crystal	symmetry	system	functional	remark	result
orthorhombic ZrS3	Cmcm, No. 63	conduction electrons	HSE06 + spin-orbit coupling	-	S at carrier concentration 1e+18 cm⁻³ and T = 300 K -505 uV/K; S at carrier concentration 1e+19 cm⁻³ and T = 300 K -309 uV/K; S at carrier concentration 1e+20 cm⁻³ and T = 300 K -132 uV/K; S at carrier concentration 1e+21 cm⁻³ and T = 300 K -25 uV/K
monoclinic YAs3O9	Cc, No. 9	holes	r2SCAN + spin-orbit coupling	The holes are so heavy that they may hop rather than move in bands, which the calculation assumes	S at carrier concentration 1e+18 cm⁻³ and T = 300 K 716 uV/K; S at carrier concentration 1e+19 cm⁻³ and T = 300 K 518 uV/K; S at carrier concentration 1e+20 cm⁻³ and T = 300 K 320 uV/K; S at carrier concentration 1e+21 cm⁻³ and T = 300 K 124 uV/K
tetragonal CdZnGe2P4	I-4, No. 82	conduction electrons	r2SCAN + spin-orbit coupling	-	S at carrier concentration 1e+18 cm⁻³ and T = 300 K -392 uV/K; S at carrier concentration 1e+19 cm⁻³ and T = 300 K -206 uV/K; S at carrier concentration 1e+20 cm⁻³ and T = 300 K -79 uV/K; S at carrier concentration 1e+21 cm⁻³ and T = 300 K -53 uV/K
Sr2CaO3	P-3m1	electrons	r2SCAN + spin-orbit coupling	-	S at carrier concentration 1e+18 cm⁻³ and T = 300 K -522 uV/K; S at carrier concentration 1e+19 cm⁻³ and T = 300 K -325 uV/K; S at carrier concentration 1e+20 cm⁻³ and T = 300 K -144 uV/K; S at carrier concentration 1e+21 cm⁻³ and T = 300 K -37 uV/K
orthorhombic LuY7O12	I212121, No. 24	conduction electrons	HSE06 + spin-orbit coupling	-	S at carrier concentration 1e+18 cm⁻³ and T = 300 K -409 uV/K; S at carrier concentration 1e+19 cm⁻³ and T = 300 K -218 uV/K; S at carrier concentration 1e+20 cm⁻³ and T = 300 K -70 uV/K
hexagonal CaAgP	P-62m, No. 189	holes	r2SCAN + spin-orbit coupling	The undoped crystal's own electrons and holes change the coefficient by 10 μV/K or more up to 10¹⁸ per cm³ at 300 K, up to 10¹⁹ at 600 K and up to 10¹⁹ at 900 K, and the second set's often at heavier doping and lower temperature too. Those values hang on the gap, and on giving electrons and holes the same relaxation time. r2SCAN usually makes a gap too narrow. HSE06 gives these bands a gap of 0.18 eV	S at carrier concentration 1e+18 cm⁻³ and T = 300 K 56 uV/K; S at carrier concentration 1e+19 cm⁻³ and T = 300 K 91 uV/K; S at carrier concentration 1e+20 cm⁻³ and T = 300 K 36 uV/K
orthorhombic SrSi6N8	Imm2, No. 44	holes	r2SCAN + spin-orbit coupling	-	S at carrier concentration 1e+18 cm⁻³ and T = 300 K 677 uV/K; S at carrier concentration 1e+19 cm⁻³ and T = 300 K 480 uV/K; S at carrier concentration 1e+20 cm⁻³ and T = 300 K 288 uV/K; S at carrier concentration 1e+21 cm⁻³ and T = 300 K 126 uV/K
pyrite-type GeN2	-	holes	HSE06 + spin-orbit coupling	-	S at carrier concentration 1e+18 cm⁻³ and T = 300 K 587 uV/K; S at carrier concentration 1e+19 cm⁻³ and T = 300 K 389 uV/K; S at carrier concentration 1e+20 cm⁻³ and T = 300 K 197 uV/K; S at carrier concentration 1e+21 cm⁻³ and T = 300 K 53 uV/K
vacancy-ordered double perovskite Cs2TeBr6	Fm-3m	holes	r2SCAN + spin-orbit coupling	-	S at carrier concentration 1e+18 cm⁻³ and T = 300 K 703 uV/K; S at carrier concentration 1e+19 cm⁻³ and T = 300 K 504 uV/K; S at carrier concentration 1e+20 cm⁻³ and T = 300 K 305 uV/K; S at carrier concentration 1e+21 cm⁻³ and T = 300 K 100 uV/K
monoclinic Pb2ZrTiO6	Cm, No. 8	holes	HSE06 + spin-orbit coupling	-	S at carrier concentration 1e+18 cm⁻³ and T = 300 K 441 uV/K; S at carrier concentration 1e+19 cm⁻³ and T = 300 K 246 uV/K; S at carrier concentration 1e+20 cm⁻³ and T = 300 K 88 uV/K; S at carrier concentration 1e+21 cm⁻³ and T = 300 K 56 uV/K
simmonsite (Na2LiAlF6)	-	conduction electrons	HSE06 + spin-orbit coupling	-	S at carrier concentration 1e+18 cm⁻³ and T = 300 K -424 uV/K; S at carrier concentration 1e+19 cm⁻³ and T = 300 K -232 uV/K; S at carrier concentration 1e+20 cm⁻³ and T = 300 K -79 uV/K
monoclinic Sr2V2O7	C2/m, No. 12	holes	HSE06 + spin-orbit coupling	-	S at carrier concentration 1e+18 cm⁻³ and T = 300 K 664 uV/K; S at carrier concentration 1e+19 cm⁻³ and T = 300 K 466 uV/K; S at carrier concentration 1e+20 cm⁻³ and T = 300 K 273 uV/K; S at carrier concentration 1e+21 cm⁻³ and T = 300 K 115 uV/K